Calculated properties

Within HSEsol+SOC, the (110) surface of ZrAuGa [Pnma] (5.2 Å film) is found to have a DOS near EF (about ±0.2 eV) of 0.412 states/eV per atom. The (110) surface plane of La3Ba [P4/mmm, No. 123] (film thickness 5.2 Å) was studied in PBEsol, where its DOS near EF (about ±0.2 eV) equals 1.800 states/eV per atom. Within HSE06, the (001) surface of PtNi2B [Cmcm] (10.5 Å film) is found to have a DOS near EF (about ±0.2 eV) of 0.324 states/eV per atom. IrCaP [I4_1md, No. 109] was studied in HSE06, where its DOS near EF (about ±0.2 eV) equals 0.357 states/eV per atom. Within PBEsol, the (100) surface of HfPdCuSi2 [I-4m2] (3.8 Å film) is found to have a DOS near EF (about ±0.2 eV) of 0.565 states/eV per atom. Within PBEsol, the (10-10) surface plane of Pd6Ca2As3 [P-62m, No. 189] (film thickness 18.9 Å) is found to have a DOS near EF (about ±0.2 eV) of 0.357 states/eV per atom. Sn2TaS4Se2 [C2/m, No. 12] was studied in r2SCAN+D3(BJ)-ATM, where its DOS near EF (about ±0.2 eV) equals 0.197 states/eV per atom. NbCrCN [R3m, No. 160] was studied in HSE06, where its DOS near EF (about ±0.2 eV) equals 0.133 states/eV per atom, its spin polarization near EF equals -99.96 % and its largest atomic spin magnetic moment equals 2.300 μB. Within BEEF-vdW, the (010) surface plane of Sn2AuLa5 [Pbam, No. 55] (film thickness 12.8 Å) is found to have a DOS near EF (about ±0.2 eV) of 0.968 states/eV per atom. The (100) surface of TiPd2Au4 [C2/m] (4.5 Å film) was studied in mBEEF, where its DOS near EF (about ±0.2 eV) equals 0.612 states/eV per atom. Within PBEsol, PtMo2C [P-3m1, No. 164] is found to have a DOS near EF (about ±0.2 eV) of 0.728 states/eV per atom, a ⟨vF⟩ of 4.303 10⁵ m/s, a VRH shear modulus G of 130.1 GPa, a Young's modulus (Voigt–Reuss–Hill average) of 340.1 GPa, an elastic stiffness coefficient c11 of 425.6 GPa and an elastic stiffness coefficient c12 of 193.6 GPa. Within r2SCAN, the (010) surface plane of Rh2SrB2 [Fddd, No. 70] (film thickness 4.7 Å) (remark: doubtful) is found to have a DOS near EF (about ±0.2 eV) of 0.511 states/eV per atom.